Computed values

| Compound | System | Theory | Remark | Result |
|---|---|---|---|---|
| the gas-phase dissociative ionization e⁻ + Rh(MeCp)(C2H4) → Rh(MeCp)⁺ + C2H4 + 2 e⁻ | - | r2SCAN-D4//ωB97X-D3(BJ) | not checked against measurements | thermochemical threshold energy at 0 K 8.35 eV |
| N on O's site near the interface of amorphous HfO2 on amorphous InGaZn4O7 | 2.7 Å into the amorphous InGaZn4O7 from interface 1 | DFT (r2SCAN) | one site in one model; shallow levels aren't counted; includes a wider rearrangement of the stack | stable charge with the Fermi level at the VBM of amorphous InGaZn4O7 3 e; stable charge with the Fermi level at the CBM of amorphous InGaZn4O7 -1 e |
| N on O's site in amorphous Ga-Zn oxide (Ga:Zn = 1:5) | mean over sites | HISS | a learned potential made the glass; not checked against measurements, and a related check on crystals missed; a single hole may be bound too weakly | transition level below conduction band (+1/0) 1.80 eV; transition level below conduction band (0/-1) 1.18 eV; transition level above valence band (+1/0) 1.62 eV; transition level above valence band (0/-1) 2.24 eV |
| m-zirconium(IV) oxide | Re_Zr center, net spin 3 μB at charge 0 and 2 μB at charge -1 | HISS + one-dimensional multiphonon theory with HSE06 coupling | near or past the s-wave limit, so it only shows fast capture; such values missed their lab check badly, and real capture can be far faster | direct multiphonon capture cross-section at 300 K (electron capture at charge 0) 2.8e-14 cm² |